Simulation summary

Compound & Symmetry & System & Theory & Remark & Result \\
\hline
N2 adsorbed on Al-terminated D023-ZrAl3(110) & - & - & optB88-vdW//rev-vdW-DF2 & the same calculation in rev-vdW-DF2 missed its lab check & adsorption energy (negative if bound) -0.80 eV; formation energy (against NH3(g) and H2(g)) 0.75 eV \\
non-crystalline Si$_{3}$N$_{4}$ with surface concentrations [NH$_{2}$] = 4.3 nm⁻² and [NH] = 4.3 nm⁻² & - & etch step (*N)2(*NH)Si(NH2) + HF(g) → (*N)2(*NH)SiF + NH3(g) (HF replacing NH2), at the Si that starts bonded to N at 1.71, N at 1.71, N at 1.81 and N at 1.85 Å, whose 1.71 Å bond breaks, 1.16 nm² cell & RPBE//r2SCAN+rVV10 & r2SCAN+rVV10 missed its lab check on barriers; a proton is already shared or passed in the adsorbed state; its edge-sharing tetrahedra may be unusually reactive; one patch of a glass that a learned potential made; one site of one small amorphous model; other bonds change too; the surface is metastable, as it has a lower form & activation barrier (from the adsorbed state) 1.06 eV \\
a-InGaZnO$_{4}$ (6.9 OH/nm²) & - & surface O atom (bonded to Zn and Ga, and to Sn of the adsorbate; 0.5 Å below the adsorbate-free surface's top heavy atom) beside the adsorbed product of the step O-SnMe(NMe2)2* + H2O → O-SnMe(NMe2)(OH)* + HNMe2 (earlier: SnMe(NMe2)3 binds at O-H and loses NMe2 as HNMe2), coverage 0.86 per nm² & r2SCAN on r2SCAN+rVV10 geometries & one small patch, and a learned potential made the glass; the surface is metastable, as it has a lower form; the product may have lower forms & Bader charge of O (ground state) -1.27 e; Bader charge of O (with the core hole, counting its charge) -0.78 e \\
α-cristobalite SiO2(101) with 4.9 Si-CH3 per nm² & - & recoil ejection of Si(CH3) from the surface, kick along the outward normal to the group Si(CH3) as a whole, which has 3 Si-O bonds to the surface and whose Si lies 2.42 Å below the highest atom, 1.63 nm² cell at 0 K, one trajectory after a recoil of 27.35 eV, the departing fragment being the kicked atoms with any ligands that hung on them, less any that have broken away & r2SCAN molecular dynamics & - & kinetic energy of the departing fragment along the normal (at 259.41 fs) 0.23 eV; kinetic energy of the departing fragment along the normal (at 302.91 fs) 0.20 eV \\
the gas-phase protolysis SiI2(OCH3)2 + HI → SiI3OCH3 + CH3OH & - & - & ωB97M-V//ωB97X-D3(BJ) & this method missed its lab check on activation energies & activation enthalpy at 298 K (from separated reactants, singlet path) 87.0 kJ/mol \\
wurtzite GaN with Be on 8.33% of the cation sites and Si on 8.33% of the cation sites & - & stress-free, one quasi-random Ga40Be4Si4N48 cell, uniform polarization reversal through the layered hexagonal structure & DFT (LDA) & the same calculation in r2SCAN+rVV10 missed its lab check; real films switch at far lower fields & intrinsic coercive field from the path's steepest slope (forward) 38.0 MV/cm; intrinsic coercive field from the path's steepest slope (backward) 37.6 MV/cm \\
rutile GeO$_{2}$ & P4$_{2}$/mnm & Fe-on-Ge substitution (Fe$_\text{Ge}$), charge +1, spin 3/2, about D2h symmetry, nucleus: O with 1 Fe at 1.84 Å and 2 Ge at 1.90 to 1.97 Å, 1.84 Å from the atom with the most spin, mean of 4 alike & PBEsol on HSE06 geometries & not a gapped ground state in this method & isotropic ¹⁷O hyperfine coupling a -2.47 MHz; axial ¹⁷O hyperfine coupling b (A∥ = a + 2b) -6.43 MHz; quadrupole coupling eQVzz/h of ¹⁷O 6.46 MHz; net spin on the atom (in its Voronoi cell) 0.106 electrons \\
gas-phase dissociative ionization e⁻ + Rh(acac) → Rh + acac⁺ (rearranged) + 2 e⁻ & - & acac: acetylacetonato & CCSD(T)//ωB97X-D3(BJ) & not checked against measurements; a ground state's spin is unsure; an atom's spin-orbit lowering may be too small & thermochemical threshold energy at 0 K 11.72 eV \\
a-Ga$_{2}$O$_{3}$ & - & O atom (bonded to 3 Ga; 2.63 Å from the defect) at an O vacancy with one H 3.0 Å away (charge -1; as H on metal; the missing O was bonded to 3 Ga; the metals nearest to the vacant site are Ga at 1.0 Å, Ga at 1.8 Å, Ga at 2.5 Å, Ga at 3.0 Å and Ga at 3.2 Å) & LAK on r2SCAN geometries & such values missed their lab check; a learned potential made the glass; metals trap two of the electrons; includes a lasting rearrangement of the glass & quadrupole coupling C_Q of ¹⁷O 5.57 MHz \\
amorphous In-Zn oxide (In:Zn = 2:1) & - & Zn atom (neighbours O at 1.94, 1.96, 2.00 and 2.03 Å; nearest metal Zn at 2.74 Å), defect-free, quenched sample 8 & DFT-r2SCAN & not checked against measurements; a learned potential made the glass & initial-state Zn 1s binding-energy shift (relative to its element's mean in the defect-free film) -0.46 eV \\
tetragonal (P42/nmc) ZrO2 with Ag on 6.25% of the cation sites and compensating vacancies on 4.69% of the O sites & - & stress-free, one quasi-random Zr30Ag2O61 cell & DFT-r2SCAN & the same calculation in r2SCAN+rVV10 missed its lab check; the tetragonal cell has distorted in this method & energy relative to the monoclinic phase 18.3 meV per formula unit \\
SiH3SiH2 adsorbed on Si/Ti-terminated Ti5Si3(0001) & - & - & rev-vdW-DF2 & the program warned about an electronic state & shortest bond from adsorbate Si to surface Ti 2.53 Å; shortest bond from adsorbate H to surface Ti 2.02 Å; longest Si-H bond length within the adsorbate 1.57 Å; Si-Si bond length within the adsorbate 2.30 Å \\